Simulation summary

When LiMn4GaSe6 (space group P6_3, no. 173) is calculated with r²SCAN, the mass per unit volume is 4.34 g/cm³, the E_hull (compound itself excluded from the hull) is 13 meV per atom and the cohesive energy is 3.67 eV/atom.
We ran GGA-PBE on Rb2Zn3S4 (space group Ibam, no. 72) and found that its cell volume per atom is 24.9 A^3/atom.
When rhombohedral AgBiSe2 (space group R-3m) is calculated with HSE, the magnetic moment is 0.00 μB per atom.
We ran HSE on RbAg2NbO4 (space group I-42m) and found that its calculated smallest direct band-gap energy Eg,dir is 3.77 eV, its mass per unit volume is 5.45 g/cm³ and its E_hull (compound itself excluded from the hull) is 66 meV per atom.
When LuCr2Al4 (space group I4/mmm, no. 139) (double counting: fixed, kelvin: 600) is calculated with PBEsol+DMFT at 600 K with a fixed double counting, the magnetic-ion character at the poorer band edge in DMFT, set to 0 if gapless or if a wide band determines the gap is 0.0 %.
We ran r²SCAN on Au2CdIn2Bi (space group R3m, no. 160) and found that its magnetic moment is 0.00 μB per atom.
We ran GGA-PBE on Na3Mn2SbO6 (space group C2/m) and found that its largest atomic magnetic moment is 4.12 Bohr magnetons, its volume magnetization μ0M is 0.00 T and its energy change from FM to the most stable non-FM ordering is -53 meV per magnetic atom.
When CsCaSb (space group P4/nmm) (start: HSE06) is calculated with G0W0 from HSE06, the lowest direct HSE06+G0W0 bandgap is 3.02 eV and the excess of the smallest direct quasiparticle bandgap over the fundamental one in one-shot GW from HSE06 is 0.16 eV.
We ran r²SCAN on Cs2Mn3S4 (space group C222) and found that its largest atomic magnetic moment is 4.11 Bohr magnetons, its volume magnetization μ0M is 0.25 T and its energy change from FM to the most stable non-FM ordering is -346 meV per magnetic atom.
When CrB-type NbB (space group Cmcm) is calculated with GGA-PBE, the magnetic moment is 0.00 μB per atom.
When LiPrAl2 (space group Cmcm, no. 63) is calculated with r²SCAN (remark: 4f moments left out; the magnetic order is undecided), the largest atomic magnetic moment is 0.06 Bohr magnetons, the volume magnetization μ0M is 0.02 T, the abs((N_↑ − N_↓)/(N_↑ + N_↓)) at EF is 13 % and the energy change from FM to the most stable non-FM ordering is 2.2 meV per magnetic atom.
We ran HSE on GePH2 (space group I4_1, no. 80) and found that its calculated band gap is 3.81 eV.
When TaSiCl8 (space group P-1, no. 2) is calculated with r2SCAN+rVV10, the cell volume per atom is 26.6 A^3/atom.
When Rb6V11O28 (space group Cm, no. 8) is calculated with r2SCAN+U, the calculated band gap is 0.61 eV.
We ran GGA-PBE on Co2BeAl2 (space group I4/mmm, no. 139) and found that its cell volume per atom is 11.3 A^3/atom.
We ran GGA-PBE on NaGdSe2 (space group R-3m, no. 166) and found that its cell volume per atom is 26.6 A^3/atom.
When P2O2F4 (space group P21) is calculated with HSE, the calculated smallest direct band-gap energy Eg,dir is 7.29 eV.
We ran r²SCAN on dirubidium uranium hexafluoride (Rb2UF6) (space group Cmcm, no. 63) and found that its calculated smallest direct band-gap energy Eg,dir is 1.07 eV.
We ran r²SCAN on zircon-type titanium orthosilicate and found that its magnetic moment is 0.00 μB per atom.
We ran GGA-PBE on RbVCl6 (space group F-43m, no. 216) and found that its calculated band gap is 0.90 eV.
We ran HSE on Nb(BO3)(TeO3) (space group Pc, no. 7) and found that its ΔEf is -2.05 eV/atom.
When ferrous chromate (FeCrO4) (space group I-4, no. 82) is calculated with r²SCAN, the mass per unit volume is 2.45 g/cm³ and the cohesive energy is 4.96 eV/atom.
When Cs2Cu2TiTe4 (space group P4_2/mcm, no. 132) is calculated with GGA-PBE, the cell volume per atom is 33.7 A^3/atom.
We ran GGA-PBE on Li2USe2 (space group I4/mmm, no. 139) and found that its magnetic moment is 0.74 μB per atom.
We ran HSE on Zr5Pb3Sn (space group P6_3/mcm, no. 193) and found that its calculated band gap is 0.00 eV.
When orthorhombic silver aluminium oxide is calculated with r²SCAN, the calculated smallest direct band-gap energy Eg,dir is 1.49 eV.
We ran HSE on NaBeAs (space group P4/nmm, no. 129) and found that its calculated smallest direct band-gap energy Eg,dir is 2.03 eV.
We ran r²SCAN on LiCuF4 (space group P21212) and found that its largest atomic magnetic moment is 1.16 Bohr magnetons, its volume magnetization μ0M is 0.00 T and its energy change from FM to the most stable non-FM ordering is -84 meV per magnetic atom.
When FrSb3F10 (space group Cm, no. 8) is calculated with r2SCAN+rVV10, the ΔEf is -2.60 eV/atom.
When Fr2NaLaCl6 (space group Fm-3m, no. 225) is calculated with r²SCAN, the ε_elec from r2SCAN is 2.69.
When Be2(BO3)(HF2) (space group R32, no. 155) is calculated with r²SCAN, the magnetic moment is 0.00 μB per atom.
We ran r²SCAN on KCo2O4 (space group C2/m) (remark: the magnetic order is undecided) and found that its magnetic moment is 0.14 μB per atom.